At the r2SCAN+rVV10 with HSE06 band edges level, P-3m1 Ge2As2Te5(0001) on F-43m CdS(111)A shows a VBO (Ge₂As₂Te₅ relative to CdS) of 0.608 eV and a CBO (Ge₂As₂Te₅ relative to CdS) of -1.05 eV.

At the r2SCAN+rVV10 with HSE06 band edges level, tetragonal Cs₂HgO₂(001)/hexagonal WSe₂(0001) shows a VBO (Cs₂HgO₂ relative to WSe₂) of 0.423 eV and a CBO (Cs₂HgO₂ relative to WSe₂) of 2.41 eV.

At the r2SCAN+rVV10 with HSE06 band edges level, monoclinic Zn₂V₂O₇(111)/rhombohedral MgCN₂(112̄0), fit 2 shows a VBO (Zn₂V₂O₇ relative to MgCN₂) of -1.37 eV and a CBO (Zn₂V₂O₇ relative to MgCN₂) of -2.94 eV.

At the r2SCAN+rVV10 with HSE06 band edges level, tetragonal CdZnTe₂(100) [zincblende (110)]/antiperovskite Sr₃BiN(110) shows a VBO (CdZnTe₂ relative to Sr₃BiN) of -1.39 eV and a CBO (CdZnTe₂ relative to Sr₃BiN) of -0.582 eV.

At the r2SCAN+rVV10 with HSE06 band edges level, wurtz-stannite Cu₂MgSiS₄(010)/monoclinic TaON(111) shows a VBO (Cu₂MgSiS₄ relative to TaON) of 1.41 eV and a CBO (Cu₂MgSiS₄ relative to TaON) of 1.44 eV.

At the r2SCAN+rVV10 with HSE06 band edges level, cubic Li₂S(111)/tetragonal Pr₂O₂Te(101) (remark: 4f levels left out) shows a VBO (Li₂S relative to Pr₂O₂Te) of -1.47 eV and a CBO (Li₂S relative to Pr₂O₂Te) of 0.610 eV.

At the r2SCAN+rVV10 with HSE06 band edges level, tetragonal HgI₂(001)/tetragonal CdSnAs₂(100) shows a VBO (HgI₂ relative to CdSnAs₂) of -0.755 eV and a CBO (HgI₂ relative to CdSnAs₂) of 0.823 eV.

At the r2SCAN+rVV10 with HSE06 band edges level, Pnma TaVO5(010) on Fd-3m Ge(111) shows a VBO (TaVO₅ relative to Ge) of -3.70 eV and a CBO (TaVO₅ relative to Ge) of -0.877 eV.

At the r2SCAN+rVV10 with HSE06 band edges level, SiO₂(100) (I4̄2d)/rhombohedral GaF₃(101̄4) shows a VBO (SiO₂ relative to GaF₃) of 2.11 eV and a CBO (SiO₂ relative to GaF₃) of 2.17 eV.

According to r2SCAN+rVV10 with HSE06 band edges, tetragonal CuGaSe₂(110)/tetragonal Na₂HgO₂(110) has a VBO (CuGaSe₂ relative to Na₂HgO₂) of 2.29 eV and a CBO (CuGaSe₂ relative to Na₂HgO₂) of 0.866 eV.

According to r2SCAN+rVV10 with HSE06 band edges, cubic BeSe(110)/cubic Sc₂O₃(110) has a VBO (BeSe relative to Sc₂O₃) of 3.30 eV and a CBO (BeSe relative to Sc₂O₃) of 0.948 eV.

At the r2SCAN+rVV10 with HSE06 band edges level, cubic Cu₃TaS₄(110)/orthorhombic Sb₂Se₃(101) shows a VBO (Cu₃TaS₄ relative to Sb₂Se₃) of 0.147 eV and a CBO (Cu₃TaS₄ relative to Sb₂Se₃) of 1.65 eV.

According to r2SCAN+rVV10 with HSE06 band edges, P63/mmc MoTe2(0001) on F-43m InP(100) has a VBO (MoTe₂ relative to InP) of -0.246 eV and a CBO (MoTe₂ relative to InP) of -0.419 eV.

At the r2SCAN+rVV10 with HSE06 band edges level, orthorhombic MgTi₂O₅(001)/α-BiNbO₄(010) shows a VBO (MgTi₂O₅ relative to BiNbO₄) of -0.282 eV and a CBO (MgTi₂O₅ relative to BiNbO₄) of 0.0276 eV.

According to r2SCAN+rVV10 with HSE06 band edges, hexagonal LaBr₃(101̄1)/orthorhombic PdSe₂(001) has a VBO (LaBr₃ relative to PdSe₂) of -2.33 eV.

At the r2SCAN+rVV10 with HSE06 band edges level, F-43m AlAs(110) on I-42d CuInS2(110) shows a VBO (AlAs relative to CuInS₂) of 0.211 eV and a CBO (AlAs relative to CuInS₂) of 1.00 eV.